Simulation summary

1. wurtzite GaN in P63mc, As on N's site next to Mn on Ga's site, charge +2, spin 1, about C3v symmetry, nucleus: Ga with 4 N at 1.91 to 2.01 Å, 2.91 Å from the atom with the most spin, mean of 3 alike: PBEsol on HSE06 geometries ⁶⁹Ga nuclear quadrupole coupling eQV_zz/h 26.0 MHz, atomic spin population (Voronoi partitioning) 0.010 electrons
2. monoclinic gallium oxide, beryllium–hafnium defect pair (BeGa–HfGa), charge +1, spin 1/2, on the Ga site with 4 O at a mean 1.84 Å and the Ga site with 6 O at a mean 2.00 Å, about C1 symmetry, nucleus: Ga with 6 O at 1.92 to 2.11 Å, 2.11 Å from the atom with the most spin: r²SCAN on HSE06 geometries ⁶⁹Ga nuclear quadrupole coupling eQV_zz/h 20.1 MHz, atomic spin population (Voronoi partitioning) -0.007 electrons